At the LC-ωPBE level, an N-Ga3 dangling bond near the polar GaN/SiO$_2$ interfaces (0.9 Å into the GaN from interface 2, the N face, (000-1), of GaN against SiO2, total charge 0, reaction: N• + H2 → N-H + H) (remark: one path at one site in one model; not checked against measurements) shows an energy of the initial state with respect to the neutral dangling bond plus free H$_2$ of 0.04 eV, an energy change from the isolated neutral dangling bond and gaseous H$_2$ to the final state of -0.51 eV and a ΔE$_{rxn}$ (separated reactants → separated products) of -0.54 eV.

At the hybrid DFT (HSE06) level, a Si dangling bond (backed by three C) near the interface of SiO2 on 4H-SiC(1-100) (0.3 Å into the 4H-SiC from interface 2, total charge 0, reaction: Si• + H2 → Si-H + H) (remark: one path at one site in one model; this method missed its lab check) shows an energy of the initial state with respect to the neutral dangling bond plus free H$_2$ of 0.18 eV, an energy of the transition state with respect to the neutral dangling bond plus free H$_2$ of 0.92 eV and a ΔE$_{rxn}$ (separated reactants → separated products) of 0.76 eV.

According to RPBE, an N dangling bond (backed by three Ga) near the interface of Si3N4 on the polar faces of Al0.25Ga0.75N (0.9 Å into the Al0.25Ga0.75N from interface 2, the N face, (000-1), of Al0.25Ga0.75N against Si3N4, total charge 0, reaction: N• + H2 → N-H + H) (remark: one path at one site in one model; the released atom ends up bonded, not free; the start is hardly a minimum; not checked against measurements) has an energy of the initial state with respect to the neutral dangling bond plus free H$_2$ of 1.20 eV.

According to LC-ωPBE, a Si dangling bond (backed by three O) near the interface of SiO2 on Si(001) under 1.5% biaxial tension (3.6 Å into the amorphous SiO2 from interface 2, total charge 0, reaction: Si• + H2 → Si-H + H) (remark: one path at one site in one model; the same calculation in HSE06 missed its lab check) has an energy of the initial state with respect to the neutral dangling bond plus free H$_2$ of 0.04 eV, an energy of the transition state with respect to the neutral dangling bond plus free H$_2$ of 0.56 eV, an energy change from the isolated neutral dangling bond and gaseous H$_2$ to the final state of 0.30 eV and a ΔE$_{rxn}$ (separated reactants → separated products) of 0.27 eV.